First-principles data

Compound & Space group & Case & Theory & Remark & Result \\
\hline
the sublimation W4Cl16S4(s) → W4Cl16S4(g) & - & molecular crystal, space group P21/c, 2 formula units per primitive cell & rev-vdW-DF2 & this method missed its lab check on differences between like compounds & ΔE$_{ZPE}$ (gas minus crystal) -4.5 kJ/mol \\
zinc-blende GeSi & F-43m & Mn on Si's site, with the pure elements as reservoirs & r²SCAN with HSE06 band edges & not checked against measurements & defect formation energy at mid-gap 1.42 eV; thermodynamically stable charge state at E$_{F}$ = E$_{VBM}$ + E$_{g}$/2 0.00 e \\
low-density SiO$_{2}$ glass & - & one Cl2 molecule & rev-vdW-DF2 on r²SCAN+rVV10 geometries & not checked against measurements; the glass is a bond-switching model & incorporation energy at the lowest-energy site (relative to the isolated gas species, negative if bound, median of 5 supercells) -0.48 eV \\
cubic scandium trialuminide & #221 & Cl at a vacancy trap on the Sc sublattice & r²SCAN+rVV10 on rescaled r²SCAN geometries & not checked against measurements & base-10 logarithm of the number of vacancies per host atom needed to bind half of the chlorine atoms at 100 °C -35.0; base-10 logarithm of the number of vacancies per host atom needed to bind half of the chlorine atoms at 400 °C -19.2; base-10 logarithm of the number of vacancies per host atom needed to bind half of the chlorine atoms at 800 °C -11.9 \\
gaseous MnCp(OH) & - & name: (cyclopentadienyl)(hydroxo)manganese & ωB97M-V//ωB97X-D3(BJ) & spin-contaminated & energy of the optimised cation relative to the vertically ionised molecule -0.27 eV \\
reaction NH$_{3}$* + O* → NH$_{2}$* + OH* on Rh(111) precovered with 9.9 O per nm² & - & 1.01 nm² cell & optB88-vdW//rev-vdW-DF2 & not checked against measurements; the layer rearranges into a higher form than its reference, and a lower one may exist; the search may have missed a lower arrangement of the layer & ΔE$_{rxn}$ (species adsorbed separately) 0.67 eV \\
bare TiN(100) slab & - & MoO2Br2 adsorbed, 1.16 nm² cell & rev-vdW-DF2//r²SCAN+rVV10 & not checked against measurements & non-dissociative adsorption energy (negative if bound) -4.15 eV \\
reaction of adsorbed TaBr$_{5}$ with adsorbed H to form adsorbed TaBr$_{4}$ and adsorbed HBr on the Si-terminated (10$\bar{1}$2) facet of TaSi$_{2}$ & - & - & rev-vdW-DF2 & the barrier may be far too high, as the path may not begin at the reactant's lowest pose & d(Ta–Br) at the transition state for the bond being cleaved 4.09 Å; TS Br···H distance (bond formation) 1.62 Å; magnitude of the imaginary frequency at the transition state in the rigid-slab approximation 125 cm⁻¹; net adsorbate charge at the transition state from Bader analysis -0.73 e; zero-point vibrational energy correction to the forward reaction barrier -0.09 eV \\
the reaction SiH3F* → SiH3* + F* on Ir(111) & - & - & RPBE//rev-vdW-DF2 & it probably has a faster way to split; only an estimate, as no saddle converged; a reactant or product has no intact minimum & TS energy vs. gas-phase reactant 0.67 eV \\
clean (110) facet of W & - & tetrakis(dimethylamido)hafnium adsorbed on a full inhibitor layer of N,N-dimethylaniline (bound by PhNMe2 → C8H10N* + ½ H2; 2.0 per nm²), less one molecule per cell,, 1.48 nm² cell & transition-state theory on optB88-vdW//r²SCAN+rVV10 & not checked against measurements; with estimated vibrations & log10 k$_{des}$ (k$_{des}$ in s⁻¹) for desorption of the intact molecule at 150 °C 11.8 \\
Ru(cymene)(chd) adsorbed on Ru(10-15) precovered with 5.9 O per nm² & - & 1.69 nm² cell, chd: 1,3-cyclohexadiene, cymene: p-cymene & optB88-vdW//rev-vdW-DF2 & the same calculation in rev-vdW-DF2 missed its lab check on clean surfaces; the layer rearranges into a higher form than its reference, and a lower one may exist; an adsorbed state may be short-lived; it may split as it lands; the search may have missed a lower arrangement of the layer & E$_{ads}$ (negative if bound) -2.84 eV; change in E$_{ads}$ with respect to the pristine surface (positive = less strongly bound) 2.66 eV \\
CoCl$_{2}$(10$\bar{1}$4) with one added CoCl$_{2}$ unit & - & reaction Co* + 2 Cl* + Hacac(g) → CoCl(acac)(g) + HCl(g) at the added Co atom (originally bonded to 4 Cl), 1.49 nm² cell & RPBE//r²SCAN+rVV10 & r2SCAN+rVV10 missed its lab check on which materials etch; its electronic state is in doubt & overall reaction energy, normalised to the number of atoms removed 0.19 eV \\
gaseous NiCl2(NMe3) & - & name: dichloro(trimethylamine)nickel & ωB97M-V without VV10//ωB97X-D3(BJ) & - & net dipole moment 6.02 D \\
amorphous Si$_{3}$N$_{4}$ surface with 4.3 NH$_{2}$ and 4.3 NH groups per nm² & - & surface Si atom (bonded to 5 N; 3.0 Å below the adsorbate-free surface's top heavy atom) beside reacted benzaldehyde (inserted into a surface Si-N bond), coverage 0.86 per nm² & r²SCAN ΔSCF on r²SCAN+rVV10 geometries & its lab check passed, but had no case like this; one small patch, and a learned potential made the glass; the surface is metastable, as it has a lower form; other products may be lower & Si 2p3/2 core ionization energy (relative to the vacuum level of the surface with no adsorbate, calibrated using one experimental peak) 105.62 eV; silicon 2p3/2 core-electron binding energy shift (ΔCEBE) from the same level in the substrate 0.39 eV; Si 2p3/2 initial-state shift vs. the substrate line 0.48 eV; final-state term of ΔE$_{B}$(Si 2p3/2) relative to the substrate peak -0.09 eV \\
h-boron nitride & #194 & manganese atom occupying a boron lattice site & r²SCAN+rVV10 with HSE06 band edges & such peaks were too low in GaN; this method missed its lab check on levels & PL peak position for radiative electron capture by the +1 charge state 2.83 eV \\
3C-gallium monophosphide & - & tungsten atom occupying a gallium lattice site, in its lowest form at each charge & DFT-HSE06 & not checked against measurements & P$_{min}$ (q = 0), lowest principal value of the elastic dipole tensor P$_{ij}$ (P > 0 for expansion) 0.8 eV; intermediate eigenvalue of the elastic dipole tensor in charge state 0 (positive for lattice expansion) 0.8 eV; elastic dipole tensor, max. principal value (q = 0, > 0 for expansion) 2.2 eV \\
aqueous conversion of [MoCl3(OH)(H2O)2] (octahedral, triplet) to [MoCl3(OH)(H2O)2] (octahedral, singlet) & - & - & LC-ωPBE-D3(BJ)/SMD//B3LYP-D4 with no outer waters & not checked against measurements & standard Gibbs energy difference (products − reactants) at 25 °C 84.9 kJ/mol \\
one Mn atom on free-standing graphene with a divacancy whose 4 rim atoms each carry one H & - & where it lands, in a periodic sheet of 74 atoms & r²SCAN+rVV10 & - & adatom-side work function 3.95 eV \\
amorphous In-Ga oxide (In:Ga = 1:2) & - & O atom (bonded to 4 In; 3.63 Å from the defect) at interstitial H (charge -1; as H on metal; nearest metals Ga at 1.5 Å, Ga at 2.1 Å, In at 2.8 Å, Ga at 2.8 Å and In at 2.9 Å) & LAK on r²SCAN geometries & such values missed their lab check; a learned potential made the glass; usually not the lowest form at this charge & C_Q(¹⁷O) 2.49 MHz \\
4H-carborundum & #186 & cadmium atom occupying a silicon lattice site, on the hexagonal site of Si, net spin 3 μB at charge +1 and 2 μB at charge 0 & DFT-HSE06 & such barriers missed their lab check, and real ones can be far lower & classical hole capture barrier at charge 0 from the configuration coordinate diagram 0.05 eV; Marcus barrier for hole capture in charge state 0 0.03 eV \\
OH-covered wurtzite CoO(0001) (5.7 bridging OH/nm²) as a model for the native oxide on Co & - & reaction [C4H9S]* + Hf(NMe2)4 → NMe2* + [C4H9S]Hf(NMe2)3 (Hf(NMe2)4 = tetrakis(dimethylamido)hafnium) at a full inhibitor layer of butanethiol (bound by BuSH + OH* → C4H9S* + H2O; 5.7 per nm²), 1.40 nm² cell, gas at 10 Pa & transition-state theory on r²SCAN+rVV10 & not checked against measurements; from a constrained structure, not a true saddle; with estimated vibrations & Arrhenius activation energy of the surface reaction starting from the adsorbed state at 250 °C 7.68 eV; log₁₀ of the Arrhenius prefactor for the surface reaction starting from the adsorbed state, in s⁻¹, at 250 °C 9.9; common logarithm of the forward reaction rate coefficient (per second, from the adsorbed state) at 250 °C -64.1; lg of the reactive collision probability at the surface at 250 °C -78.9 \\
atomic O adlayer on the Sc/Si-terminated ScSi(010) surface (c < a < b) & - & 1.16 nm² cell & rev-vdW-DF2 & the surface itself rearranges; lies above a mixture of thinner and denser layers in rev-vdW-DF2; the program warned about an electronic state & work function for an areal density of 2.6 adsorbates per nm² 3.56 eV; average net Bader charge on each adsorbate at 2.6 nm^-2 -1.37 e; work function for an areal density of 9.5 adsorbates per nm² 4.09 eV; average net Bader charge on each adsorbate at 9.5 nm^-2 -1.45 e; work function for an areal density of 12.0 adsorbates per nm² 4.66 eV; average net Bader charge on each adsorbate at 12.0 nm^-2 -1.44 e \\
gaseous Al(CH3CH(CH3)O)(N(CH3)2)(CH3) & - & - & ωB97X-D3(BJ) & - & net dipole moment 0.89 D \\
CaF$_{2}$ (111) & - & reaction Ca* + F* + Hhfac(g) → Ca(hfac)* + HF(g) at a top Ca atom (originally bonded to 7 F), 1.52 nm² cell & r²SCAN+rVV10 & not checked against measurements & ΔE of ligand uptake 0.07 eV \\